[r2SCAN] a-InGaZnO4 (low density, 5.53 g/cc), Ga atom (neighbours O at 1.84, 1.85 and 1.86 Å; H at 1.62 Å; nearest metal Zn at 2.97 Å; 1.62 Å from the defect) at an O vacancy holding one H (charge 0; as H on metal; the missing O was bonded to 2 In and 1 Ga; nearest metals In at 1.9 Å, Ga at 2.0 Å, In at 2.2 Å, Zn at 3.9 Å and Zn at 3.9 Å) (remark: a learned potential made the glass; this form is never the stable one in HSE06): local s spin magnetization inside the PAW sphere = 0.009 electrons, p component of the local spin magnetization in the PAW sphere = 0.022 electrons, d-orbital spin population in the atom's PAW sphere = 0.003 electrons